Compound, Case, Theory, Instantaneous restoring force experienced by the MgF moiety at time 56 fs [eV/Å], Instantaneous restoring force experienced by the MgF moiety at time 68.31 fs [eV/Å], Instantaneous restoring force experienced by the MgF moiety at time 80.33 fs [eV/Å], Instantaneous restoring force experienced by the MgF moiety at time 95.18 fs [eV/Å], Instantaneous restoring force experienced by the MgF moiety at time 113.89 fs [eV/Å]
"fluorinated MgO(111), with 13.1 bridging F per nm²", "recoil ejection of MgF from the surface, kick along the outward normal to the group MgF as a whole with ligands that it shared with its neighbours, which has 3 Mg-O, 2 Mg-F and 2 F-Mg bonds to the surface and whose Mg lies 0.96 Å below the highest atom, 0.91 nm² cell at 0 K, one trajectory after a recoil of 14.01 eV", r2SCAN molecular dynamics, 2.50, 2.25, 1.89, 1.51, 0.64